DFT results

We ran DFT-PBE on cubic Mg₄VN₄ (P4̄3m) (under biaxial strain of +2.4% in the (001) plane) and found that its net moment is 0.1 μB/atom.

When an isolated sheet of CrNbS₄ is calculated with WC, the net moment is 0.0 μB/atom.